Calculations on the reaction Zn* + 2 H(Me2amd)(g) → Zn vacancy holding 2 H + Zn(Me2amd)2(g) (Me2amd = N,N'-dimethylacetamidinate) at a top Zn atom (originally bonded to 3 O) on clean (10-10)-oriented slab of wurtzite ZnO (1.34 nm² slab cell) with RPBE//r2SCAN+rVV10 (remark: r2SCAN+rVV10 missed its lab check on which materials etch) yield an overall reaction energy per atom removed of -0.06 eV.

Calculations on AlMe3 adsorbed on amorphous HfO2 with 6.7 OH per nm² (adsorbed as the whole molecule, 0.84 per square nanometre) with RPBE-D3//r2SCAN+rVV10 (remark: not checked against measurements; one small patch, and a learned potential made the glass; a bond of the surface opens) yield an adsorption energy relative to half a TMA dimer in the gas phase of -0.93 eV.